DFT results

compound  symmetry  system  functional  remark  result  experiment
tetragonal LuNiGa5  No. 123  +4.5% biaxial strain in the (001) plane  PET-MAD-S 1.6 (machine-learned potential)  -  energy relative to the unstrained cell 28.02 meV/atom; mean in-plane stress, positive in tension 5.638 GPa  -
tetragonal YPdAl5  No. 123  +0.5% uniaxial strain along [100]  DFT (PBEsol)  -  density of states within about 0.2 eV of the Fermi level 0.312 states/eV per atom; energy relative to the unstrained cell 0.241 meV/atom; uniaxial stress, positive in tension 0.870 GPa  -
CrFe5Al2  I4/mmm  -2.4% uniaxial strain along [001]  DFT (PBEsol)  -  calculated band gap 0.00 eV  -
SnMoSeTe3  P-6m2  -  MS-PBEl  -  density of states within about 0.4 eV of the Fermi level 0.310 states/eV per atom  -
cubic P  No. 205  at 4.5 GPa  HSE06+D3(BJ)  -  calculated band gap 0.00 eV  P (black phosphorus) at ambient pressure: band gap = 0.3 eV (layered)
Mo3Fe  Pm-3n  -  BEEF-vdW  doubtful  spin polarisation near the Fermi level 19.94 %  -
tetragonal CdS  No. 136  -  DD-r2SCANH  -  calculated smallest direct gap 2.729 eV  CdS (greenockite, P63mc): band gap = 2.4 eV
Cs2AgGeBr5Cl  I4mm  -  r2SCAN meta-GGA  -  density of states within about 0.2 eV of the Fermi level 0.132 states/eV per atom; shear modulus (Hill average) 13.42 GPa; Young's modulus (Hill average) 34.85 GPa; elastic constant C11 45.49 GPa; elastic constant C12 21.88 GPa; elastic constant C13 19.84 GPa  -
tetragonal Ta2P  No. 140  -  DFT-LDA  doubtful: it includes the strain energy of another functional's geometry  formation energy -0.67 eV/atom  -
Ge2Si7C  Imm2  -  HSE06 hybrid DFT  -  calculated band gap 0.50 eV  -
trigonal Ge6SiC  No. 156  -3.6% biaxial strain in the (0001) plane  DFT-LDA  -  density of states within about 0.2 eV of the Fermi level 0.097 states/eV per atom  -
rhombohedral Sc2FeCo3  No. 166  -1.6% biaxial strain in the (0001) plane  DFT (PBEsol)  doubtful  net magnetic moment 0.43 μB/atom  -
AuRhS2  P2/c  on the lattice of AuCoS2  PBEsol+DMFT  -  largest lasting moment of a d shell in the paramagnet 0.000 μB; largest instantaneous moment of a d shell 1.150 μB  -
CaYLi2Sn2  P-3m1  -  DFT (PBEsol)  without LO-TO splitting  highest zone-center phonon frequency 398 cm-1  -
trigonal Rb2RuF6  No. 164  on the lattice of Cs2RuF6  mBEEF  -  largest spin moment on one atom 1.650 μB  -
monoclinic InGeP  No. 8  -  DFT (PBEsol)  -  lowest optical phonon at the zone centre (negative if imaginary) 47.06 cm⁻¹  -
hexagonal AlP  No. 194  -  DFT (PBEsol)  -  lowest optical phonon at the zone centre (negative if imaginary) -245.5 cm⁻¹  -
NaAuI6  P-1  -  r2SCAN meta-GGA  -  volume 45.2 Å³/atom  -
orthorhombic C2N2  No. 61  -  vdW-DF3-opt2  -  calculated smallest direct gap 4.779 eV  -
CH3N3O2Se  P-1  -0.8% biaxial strain in the (010) plane  r2SCAN+D3(BJ)  -  energy relative to the unstrained cell 0.130 meV/atom; mean in-plane stress, positive in tension -0.216 GPa  -
monoclinic SnSTe  No. 11  -  PET-OMAD-S (machine-learned potential)  doubtful: it includes the strain energy of another functional's geometry  energy relative to the P2/m structure -31.66 meV/atom  -
rhombohedral Ga4AlP5  No. 160  +2.4% biaxial strain in the (0001) plane  DFT-LDA  -  mean electron effective mass 0.18 m_e  -
cubic Fe7Ni  No. 225  -  SevenNet-l3i5 (machine-learned potential)  not the ground state  volume 11.6 Å³/atom  -
triclinic C12H10Br2CdN2O4  No. 2  on the lattice of C12H10Cl2CdN2O4  r2SCAN+D3(BJ)  -  calculated band gap 2.29 eV  -
orthorhombic KNa3I4  No. 65  -  DFT-LDA  -  calculated smallest direct gap 3.529 eV  -
monoclinic Ti2NbVO8  No. 10  -  r2SCAN meta-GGA  -  largest spin moment on one atom 1.721 μB  -
monoclinic Ga2In2Se3Te3  No. 10  -  r2SCAN meta-GGA  doubtful: it includes the strain energy of another functional's geometry  formation energy -0.42 eV/atom  -
CaPb2Te3  C2/m  -  PET-MAD-S 1.6 (machine-learned potential)  -  bulk modulus 39 GPa  -
ZrAl2  P6222  -  rev-vdW-DF2  -  volume 19.2 Å³/atom  -
rhombohedral Nb4PbC2  No. 166  -  HSE06 hybrid DFT  -  volume 15.3 Å³/atom  -
monoclinic Sr2Ti3O8  No. 12  -  HSE06+BSE  -  binding energy of the lowest direct exciton 0.846 eV; energy of the lowest bright exciton 3.770 eV; onset of strong absorption (10 per μm) 3.784 eV; reflectance at 589 nm 14.87 %; refractive index at 589 nm 2.255  -
triclinic C15Bi2O15W3  No. 2  at 2 GPa  r2SCAN+rVV10  doubtful: two programs disagree under rVV10  change in volume -10.48 %  -